Calculated properties

With HISS, we obtain for the (100) face of tetragonal Bi₂CuO₄ (space group I4/mmm, No. 139) (3.9 Å film) (remark: doubtful: it includes the strain energy of another functional's geometry) a specific surface energy of 0.64 J m-2.
With DFT-HSE06, we obtain for the (112̄0) face of hexagonal PtAu₃ (space group P6̄m2, No. 187) (5.6 Å film) (remark: doubtful: it includes the strain energy of another functional's geometry) a specific surface energy of 1.25 J m-2.
Calculations on the (100) face of monoclinic Au₄Ag₅In (space group C2/m, No. 12) (7.2 Å film) with DFT-HSE06 (remark: doubtful: it includes the strain energy of another functional's geometry) yield a specific surface energy of 0.94 J m-2.
Calculations on the (112̄0) face of hexagonal Co₃Ag (space group P6̄m2, No. 187) (7.7 Å film) with WC (remark: doubtful: it includes the strain energy of another functional's geometry) yield a specific surface energy of 2.36 J m-2.